Crystal & Symmetry & System & Functional & Remark & Electron band mass [m0] \\
\hline
cubic ordered Sn$_{0.5}$Ge$_{0.5}$O$_{2}$ & F$\bar{4}$3m & - & GGA-PBEsol & - & 0.29 \\
LiBaP & P-62m & - & GGA-PBEsol & - & 0.36 \\
Sc2InGaN4 & P3m1 & on the lattice of Sc2InAlN4 & GGA-PBE & - & 0.21 \\
hexagonal GaB$_{5}$N$_{3}$P$_{3}$ & P$\bar{6}$m2 & - & rev-vdW-DF2 & - & 0.33 \\
cubic perovskite KPbCl$_{3}$ & - & - & vdW-DF-cx & - & 0.25 \\
tetragonal Sr$_{2}$PbTiO$_{6}$ & P4mm & - & GGA-PBE & - & 0.34 \\
gray selenium (Se) & - & -2% axial strain in the [0001] direction & PBEsol+D3(BJ) & - & 0.11 \\
orthorhombic Ba$_{2}$ScTaO$_{6}$ & Pmm2 & - & SCAN & - & 0.51 \\
trigonal GeSi$_{5}$ & P3m1 & - & GFN1-xTB (tight binding) & - & 0.32 \\
cubic ordered ZnTe$_{0.25}$Se$_{0.75}$ & P$\bar{4}$3m & - & PBEsol+D3 & - & 0.10 \\
trigonal Cu$_{2}$InAlSe$_{4}$ & P$\bar{3}$m1 & +1.5% axial strain in the [11$\bar{2}$0] direction & GGA-PBE & - & 0.14 \\
rhombohedral PbGeCSe & R3m & at 2 GPa & GLLB-SC & - & 0.38 \\
monoclinic Si$_{2}$GeO$_{6}$ & C2 & biaxially strained by +2.25% in the (001) plane & GGA-PBE & - & 0.54 \\
orthorhombic Al$_{2}$TaNbO$_{8}$ & Pnc2 & +1.5% biaxial strain in (100), no Poisson relaxation & r2SCAN meta-GGA & doubtful & 1.16 \\
karrooite (MgTi2O5) & Cmcm & +2% biaxial strain in the (100) plane, other dimensions held & optB88-vdW & doubtful & 1.89 \\
orthorhombic CdZnGeO$_{4}$ & Imma & with the lattice vectors of CdZnSiO$_{4}$ & PBE+D3(BJ) & - & 0.22 \\
trigonal MgZn$_{2}$O$_{3}$ & P3m1 & - & GLLB-SC & - & 0.34 \\
rhombohedral Li$_{2}$HfWO$_{6}$ & R3 & - & PW91 & doubtful & 1.23 \\
tetragonal Pb$_{2}$HfTiO$_{6}$ & P4/mmm & - & GGA-PBE & - & 0.28 \\
monoclinic Y$_{3}$Sc$_{2}$InN$_{6}$ & Pm & - & GGA-PBE & - & 0.25 \\
trigonal ordered WS$_{0.25}$Se$_{1.75}$ & P3m1 & -3% axial strain in the [11$\bar{2}$0] direction & GFN1-xTB (tight binding) & doubtful & 0.63 \\
tetragonal K$_{2}$TaNbO$_{6}$ & P4/mmm & sheared by +1.8% between the [001] and [100] axes & DFT-LDA & doubtful & 0.39 \\
trigonal ordered Ga$_{0.5}$Al$_{0.5}$P & P3m1 & +0.75% axial strain in the [11$\bar{2}$0] direction & PBE+D3 & - & 0.39 \\
CdSO4 & I-4 & - & GGA-PBE & - & 0.66 \\
half-Heusler TaFeSb & - & - & r2SCAN meta-GGA & - & 0.35 \\
tetragonal ordered GaP$_{0.2}$As$_{0.8}$ & I$\bar{4}$ & - & PBE+D3(BJ) & - & 0.03 \\
rhombohedral ScAgTe$_{2}$ & R3m & - & mBJ & - & 0.63 \\
MoW3S8 & Imm2 & -3% biaxial strain in the (010) plane & DFT-LDA & doubtful & 0.41 \\
rhombohedral Li$_{2}$NbTaO$_{6}$ & R3 & - & PW91 & doubtful & 2.72 \\
cubic MgCdGa$_{4}$O$_{8}$ & F$\bar{4}$3m & -1% axial strain in the [110] direction & AM05 & - & 0.24 \\
tetragonal Cd$_{5}$S$_{2}$Se$_{2}$Te & I$\bar{4}$m2 & -4.5% axial strain in the [001] direction & r2SCAN meta-GGA & - & 0.11 \\
tetragonal KLiTe & P4/nmm & - & GGA-PBEsol & - & 0.24 \\